First-principles data

DFT-r2SCAN gives (10-11) surface of hexagonal close-packed ruthenium with one adsorbed hydrogen atom per surface cell (cut with its top layer 0.34 Å above the next, 105 Å² surface cell) (remark: not checked against measurements) a fraction of reflected electrons with conserved in-plane wavevector of 0.92 and an electron band-switching probability on reflection of 0.53.

DFT-r2SCAN predicts that single Si atom adsorbed on the bcc Mo(211) surface in each periodic cell (146 Å² surface cell) (remark: not checked against measurements) has a fraction of reflected electrons with conserved in-plane wavevector of 0.66 and an electron band-switching probability on reflection of 0.29.

DFT-r2SCAN predicts that fcc Cu(111) with 7.9 H atoms per nm², deposited at random and annealed (mean of 2 samples, 89 Å² surface cell) (remark: not checked against measurements) has a fraction of reflected electrons with conserved in-plane wavevector of 0.16 and an electron band-switching probability on reflection of 0.00.

DFT-r2SCAN predicts that C54 TiSi2(001) with one adsorbed Ta atom per cell (157 Å² surface cell, with a the shortest axis and c the longest) (remark: not checked against measurements; the bare face reconstructs in this cell; includes a change of the whole surface's reconstruction) has a fraction of reflected electrons with conserved in-plane wavevector of 0.30 and an electron band-switching probability on reflection of 0.54.

DFT-r2SCAN gives fcc Rh(100) with one surface Rh vacancy per cell (116 Å² surface cell) (remark: not checked against measurements) a fraction of reflected electrons with conserved in-plane wavevector of 0.70 and an electron band-switching probability on reflection of 0.34.

DFT-r2SCAN gives Al-terminated CsCl-type NiAl(100) roughened by 0.75 monolayer of its own atoms on random lattice sites (mean of 2 samples, 131 Å² surface cell) (remark: not checked against measurements) a fraction of reflected electrons with conserved in-plane wavevector of 0.26 and an electron band-switching probability on reflection of 0.16.

DFT-r2SCAN predicts that fcc Ir(100) roughened by a compact island of about half a monolayer of its own atoms (118 Å² surface cell) (remark: not checked against measurements) has a fraction of reflected electrons with conserved in-plane wavevector of 0.32 and an electron band-switching probability on reflection of 0.44.

DFT-r2SCAN predicts that D513 Ni2Al3(11-20) with one adsorbed C atom per cell (135 Å² surface cell) (remark: not checked against measurements) has a fraction of reflected electrons with conserved in-plane wavevector of 0.64 and an electron band-switching probability on reflection of 0.34.